molybdenum disilicide in #139, indium diffusing by the vacancy mechanism, Si sublattice, paired with V_Si, rich limits at the elemental references or the onset of spontaneous vacancy formation, other compounds not considered / r2SCAN meta-GGA (remark: this method missed its lab check; may not be converged with the cell's size; diffusion in real samples may be far faster) / activation energy of diffusion with equilibrium vacancies, Mo-rich: 2.35 eV / activation energy of diffusion with equilibrium vacancies, Si-rich: 3.05 eV